Calculations on a surface Si atom (bonded to 3 Si, and to C of the adsorbate; 1.5 Å below the adsorbate-free surface's top heavy atom) beside reacted AlMe3 (split into C2H7AlO (with OH from the slab, on O) and CH3 (on Si)) on (2×1)-reconstructed Si(100) surface with one Si–OH and one Si–H per dimer, all Si–OH on the same side of the row (adsorbate coverage of 0.85 per nm²) with HSE06 ΔSCF on r2SCAN+rVV10 geometries (remark: its lab check passed, but had no case like this; other products may be lower) yield a Si 2p3/2 binding energy (referenced to the vacuum level of the adsorbate-free surface, calibrated to one measured line) of 103.97 eV and a Si 2p3/2 CLS relative to the substrate component of 0.29 eV.